Calculated properties

Compound  Space group  System  Method  Remark  Result
wurtzite GaN  -  pair made of Li substituting for Ga and F substituting for N, charge 0, atom: Li with 3 N at 1.96 to 1.98 Å and 1 F at 2.23 Å, part of the defect  HSE06 ΔSCF on r2SCAN geometries  such values missed their lab check, which had only other elements  ΔEB(Li 1s) relative to Li_Ga (q = -2) 1.48 eV
monoclinic HfO₂  P2₁/c  pair made of a Li interstitial defect and Y substituting for Hf, charge 0, atom: Li with 5 O at 1.82 to 2.15 Å and 3 Hf at 2.43 to 2.85 Å, part of the defect  r2SCAN ΔSCF  such values missed their lab check, which had only other elements  ΔEB(Li 1s) relative to Li_Hf (q = -3) 0.87 eV; initial-state Li 1s binding-energy shift with respect to the Li_Hf defect with charge -3 1.60 eV; final-state contribution to the Li 1s core-level shift relative to Li on the Hf site in charge state -3 -0.73 eV